{"formula": "In2GaAlO6", "sg": "P-6m2, no. 187", "case": "biaxially strained by +1% in the (0001) plane, cell otherwise fixed", "xc": "PBE", "energy relative to the unstrained cell [meV/atom]": 2.545, "mean in-plane stress, positive in tension [GPa]": 3.826}
{"formula": "rock-salt ScN", "sg": "Fm-3m, no. 225", "case": "under biaxial strain of +2% in the (001) plane", "xc": "AM05", "energy relative to the unstrained cell [meV/atom]": 11.58, "mean in-plane stress, positive in tension [GPa]": 8.275}
{"formula": "xenotime YPO4", "case": "+6.75% [100]/[001] shear strain", "xc": "optB88-vdW", "energy relative to the unstrained cell [meV/atom]": 12.82, "shear stress [GPa]": 5.030}
{"formula": "Bi5SbSe6", "sg": "P3m1, no. 156", "case": "+4.5% [1-100]/[0001] shear strain", "xc": "PBE+D3(BJ)", "energy relative to the unstrained cell [meV/atom]": 6.303, "shear stress [GPa]": 1.607}
{"formula": "BaSrTiZrO6", "sg": "F-43m, no. 216", "case": "under biaxial strain of -2.4% in the (001) plane", "xc": "PBE", "energy relative to the unstrained cell [meV/atom]": 17.68, "mean in-plane stress, positive in tension [GPa]": -8.989}
{"formula": "anatase TiO2", "sg": "I41/amd", "case": "-2.25% uniaxial strain along [001], other dimensions held", "xc": "PBE", "energy relative to the unstrained cell [meV/atom]": 3.887, "uniaxial stress, positive in tension [GPa]": -4.331}
{"formula": "In3GaN4", "sg": "C2/m", "case": "-0.8% biaxial strain in the (001) plane", "xc": "PET-MAD-S 1.6 (machine-learned potential)", "energy relative to the unstrained cell [meV/atom]": 1.667, "mean in-plane stress, positive in tension [GPa]": -2.883}
{"formula": "cinnabar (HgS)", "case": "under biaxial strain of -2% in the (0001) plane", "xc": "PET-OMat-S+D3(BJ) (machine-learned potential)", "energy relative to the unstrained cell [meV/atom]": 2.438, "mean in-plane stress, positive in tension [GPa]": -0.871}
{"formula": "Bi2Al4O9", "sg": "Pbam, no. 55", "case": "under biaxial strain of +1% in the (001) plane", "xc": "PET-OMAD-S (machine-learned potential)", "energy relative to the unstrained cell [meV/atom]": 2.003, "mean in-plane stress, positive in tension [GPa]": 2.359}
{"formula": "Nb2W2Se7Te", "sg": "Cm, no. 8", "case": "under biaxial strain of +3% in the (100) plane", "xc": "LDA", "energy relative to the unstrained cell [meV/atom]": 22.87, "mean in-plane stress, positive in tension [GPa]": 5.605}
{"formula": "ordered W0.5Mo0.5Se2", "sg": "Pmmn, no. 59", "case": "under uniaxial strain of -1.5% in the [001] direction", "xc": "GFN1-xTB (tight binding)", "energy relative to the unstrained cell [meV/atom]": 2.042, "uniaxial stress, positive in tension [GPa]": -2.310}
{"formula": "InGa3Al2N6", "sg": "Cm", "case": "+2% biaxial strain in the (001) plane, other dimensions held", "xc": "PBEsol", "energy relative to the unstrained cell [meV/atom]": 12.24, "mean in-plane stress, positive in tension [GPa]": 8.221}
{"formula": "Ba3ZrHf2O9", "sg": "P4/mmm, no. 123", "case": "under biaxial strain of +0.5% in the (001) plane", "xc": "PBEsol", "energy relative to the unstrained cell [meV/atom]": 0.718, "mean in-plane stress, positive in tension [GPa]": 1.876}
{"formula": "α-CaAlF5", "sg": "C2/c", "case": "+1.5% shear strain between [001] and [010]", "xc": "PBE", "energy relative to the unstrained cell [meV/atom]": 0.495, "shear stress [GPa]": 0.809}
{"formula": "ordered Ge0.5Si0.5O2", "sg": "C2, no. 5", "case": "biaxially strained by -3% in the (001) plane, cell otherwise fixed", "xc": "PET-MAD-S 1.6 (machine-learned potential)", "energy relative to the unstrained cell [meV/atom]": 6.539, "mean in-plane stress, positive in tension [GPa]": -2.380}
{"formula": "Ta2NbN3", "sg": "P-6m2, no. 187", "case": "under uniaxial strain of +0.8% in the [1-100] direction", "xc": "MACE-MPA-0 (machine-learned potential)", "energy relative to the unstrained cell [meV/atom]": 1.158, "uniaxial stress, positive in tension [GPa]": 4.267}
{"formula": "ordered Sc0.5Al0.5N", "sg": "P4/mmm, no. 123", "case": "uniaxial [100] strain of +2%, laterally clamped", "xc": "PET-OMat-S (machine-learned potential)", "energy relative to the unstrained cell [meV/atom]": 5.468, "uniaxial stress, positive in tension [GPa]": 8.543}
{"formula": "monoclinic Li2ZrO3", "sg": "C2/c", "case": "-0.5% biaxial strain in the (001) plane", "xc": "PBE", "energy relative to the unstrained cell [meV/atom]": 0.365, "mean in-plane stress, positive in tension [GPa]": -1.067}
{"formula": "zinc-blende InAs", "sg": "F-43m", "case": "+6.75% shear strain between [001] and [110]", "xc": "r2SCAN", "energy relative to the unstrained cell [meV/atom]": 15.45, "shear stress [GPa]": 2.590}
{"formula": "SrAl2HfO6", "sg": "Imm2", "case": "-1.5% uniaxial strain along [100]", "xc": "PBE", "energy relative to the unstrained cell [meV/atom]": 2.015, "uniaxial stress, positive in tension [GPa]": -3.881}
{"formula": "cubic NbC", "case": "under biaxial strain of -2.4% in the (001) plane", "xc": "MEAM (force field)", "energy relative to the unstrained cell [meV/atom]": 27.31, "mean in-plane stress, positive in tension [GPa]": -16.16}
{"formula": "MnFePdNi5", "sg": "P4/mmm, no. 123", "case": "under biaxial strain of +1.6% in the (100) plane", "xc": "MACE-MPA-0 (machine-learned potential)", "energy relative to the unstrained cell [meV/atom]": 4.642, "mean in-plane stress, positive in tension [GPa]": 3.748}
{"formula": "WMo2N3", "sg": "C2/m, no. 12", "case": "under biaxial strain of +3% in the (001) plane", "xc": "PET-MAD-S 1.6 (machine-learned potential)", "energy relative to the unstrained cell [meV/atom]": 26.87, "mean in-plane stress, positive in tension [GPa]": 13.74}
{"formula": "PbSn4Te5", "sg": "I4/mmm", "case": "+3% uniaxial strain along [100], other dimensions held", "xc": "PET-MAD-S 1.6 (machine-learned potential)", "energy relative to the unstrained cell [meV/atom]": 5.547, "uniaxial stress, positive in tension [GPa]": 1.787}